Simulation summary

r²SCAN+rVV10 predicts that monoclinic dicesium uranyl tetrachloride (Cs2UO2Cl4) in C2/m, no. 12 has a DOS effective mass md* of the conduction band of 38 m₀, an effective conduction band density of states (300 K) of 5.9e+21 cm⁻³, an energy separation between the two lowest conduction bands of 0.13 eV, an effective mass (holes) of 7.6 m₀, a mh* (DOS) of 9.7 m₀ and a Nv at 300 K of 7.5e+20 cm⁻³.

r²SCAN+rVV10 gives trigonal RbTlMgBr6 in P312, no. 149 a DOS effective mass md* of the conduction band of 0.76 m₀, an effective conduction band density of states (300 K) of 1.7e+19 cm⁻³, an energy separation between the two lowest conduction bands of 3.53 eV, an effective mass (holes) of 4.2 m₀, a mh* (DOS) of 12 m₀ and a Nv at 300 K of 1e+21 cm⁻³.

r2SCAN gives Ca3Ce2HfP6 in C2/m a DOS effective mass md* of the conduction band of 4.2 m₀, an effective conduction band density of states (300 K) of 2.2e+20 cm⁻³, an energy separation between the two lowest conduction bands of 0.00 eV, an effective mass (holes) of 0.94 m₀, a mh* (DOS) of 1.5 m₀ and a Nv at 300 K of 4.7e+19 cm⁻³.

r²SCAN+rVV10 gives trigonal Zr3Br2Cl4 in P3m1, no. 156 a DOS effective mass md* of the conduction band of 2.5 m₀, an effective conduction band density of states (300 K) of 1e+20 cm⁻³, an energy separation between the two lowest conduction bands of 0.03 eV, an effective mass (holes) of 0.68 m₀, a mh* (DOS) of 1.5 m₀ and a Nv at 300 K of 4.6e+19 cm⁻³.

r²SCAN+rVV10 predicts that trigonal SnSb4Se7 in P-3m1, no. 164 has a DOS effective mass md* of the conduction band of 0.17 m₀, an effective conduction band density of states (300 K) of 1.8e+18 cm⁻³, an energy separation between the two lowest conduction bands of 0.14 eV, an effective mass (holes) of 0.30 m₀, a mh* (DOS) of 0.28 m₀ and a Nv at 300 K of 3.6e+18 cm⁻³.

r²SCAN+U predicts that triclinic Ba2Cu2NiF12 in P-1, no. 2 has a DOS effective mass md* of the conduction band of 2.7 m₀, an effective conduction band density of states (300 K) of 1.1e+20 cm⁻³, an energy separation to the next conduction band of the same spin of 0.32 eV, an energy of the opposite-spin conduction band minimum above the CBM of 4.34 eV, an effective mass (holes) of 5.4 m₀ and a mh* (DOS) of 3.3 m₀.

r²SCAN+rVV10 predicts that triclinic C4H6N4O7 in P-1, no. 2 has a DOS effective mass md* of the conduction band of 16 m₀, an effective conduction band density of states (300 K) of 1.6e+21 cm⁻³, an energy separation between the two lowest conduction bands of 0.00 eV, a mh* (DOS) of 19 m₀, a Nv at 300 K of 2.1e+21 cm⁻³ and a VB1–VB2 splitting of 0.21 eV.

r2SCAN predicts that Sr3Si4P6 in P21/m has a DOS effective mass md* of the conduction band of 1.2 m₀, an effective conduction band density of states (300 K) of 3.2e+19 cm⁻³, an energy separation between the two lowest conduction bands of 0.21 eV, an effective mass (holes) of 0.80 m₀, a mh* (DOS) of 1.1 m₀ and a Nv at 300 K of 2.8e+19 cm⁻³.

r²SCAN+rVV10 gives Tl6PbBr8 in R-3 a DOS effective mass md* of the conduction band of 2.7 m₀, an effective conduction band density of states (300 K) of 1.1e+20 cm⁻³, an energy separation between the two lowest conduction bands of 0.00 eV, an effective mass (holes) of 1.5 m₀, a mh* (DOS) of 4.9 m₀ and a Nv at 300 K of 2.8e+20 cm⁻³.

r²SCAN+rVV10 gives monoclinic Rb2YBiS4 in P2/m, no. 10 a DOS effective mass md* of the conduction band of 0.59 m₀, an effective conduction band density of states (300 K) of 1.1e+19 cm⁻³, an energy separation between the two lowest conduction bands of 0.42 eV, an effective mass (holes) of 0.80 m₀, a mh* (DOS) of 1.4 m₀ and a Nv at 300 K of 4e+19 cm⁻³.

r2SCAN predicts that cubic ScPuF6 in Fm-3m, no. 225 has a DOS effective mass md* of the conduction band of 21 m₀, an effective conduction band density of states (300 K) of 2.4e+21 cm⁻³, an energy separation to the next conduction band of the same spin of 0.00 eV, an energy of the opposite-spin conduction band minimum above the CBM of 1.53 eV, a mh* (DOS) of 36 m₀ and a Nv at 300 K of 5.4e+21 cm⁻³.

r²SCAN+rVV10 predicts that monoclinic KLiTiSe3 in C2/c, no. 15 has a DOS effective mass md* of the conduction band of 4.2 m₀, an effective conduction band density of states (300 K) of 2.2e+20 cm⁻³, an energy separation between the two lowest conduction bands of 0.41 eV, an effective mass (holes) of 0.47 m₀, a mh* (DOS) of 0.49 m₀ and a Nv at 300 K of 8.5e+18 cm⁻³.

r2SCAN predicts that triclinic MgCd3(SeO3)4 in P-1, no. 2 has a DOS effective mass md* of the conduction band of 3.0 m₀, an effective conduction band density of states (300 K) of 1.3e+20 cm⁻³, an energy separation between the two lowest conduction bands of 0.20 eV, an effective mass (holes) of 5.5 m₀, a mh* (DOS) of 5.9 m₀ and a Nv at 300 K of 3.6e+20 cm⁻³.

r²SCAN+U+rVV10 predicts that Li2Mn2Br7 in C2/m has a DOS effective mass md* of the conduction band of 2.1 m₀, an effective conduction band density of states (300 K) of 7.5e+19 cm⁻³, an energy separation to the next conduction band of the same spin of 3.10 eV, an effective mass (holes) of 1.3 m₀, a mh* (DOS) of 2.9 m₀ and a Nv at 300 K of 1.2e+20 cm⁻³.

r²SCAN+rVV10 gives orthorhombic RbSm2Ag3Se5 in Cmcm, no. 63 a DOS effective mass md* of the conduction band of 0.23 m₀, an effective conduction band density of states (300 K) of 2.7e+18 cm⁻³, an energy separation between the two lowest conduction bands of 0.43 eV, an effective mass (holes) of 0.53 m₀, a mh* (DOS) of 0.72 m₀ and a Nv at 300 K of 1.5e+19 cm⁻³.

r2SCAN gives orthorhombic Na3IO4 in Pmn2_1, no. 31 a DOS effective mass md* of the conduction band of 2.7 m₀, an effective conduction band density of states (300 K) of 1.1e+20 cm⁻³, an energy separation between the two lowest conduction bands of 0.00 eV, an effective mass (holes) of 6.2 m₀, a mh* (DOS) of 10 m₀ and a Nv at 300 K of 8.3e+20 cm⁻³.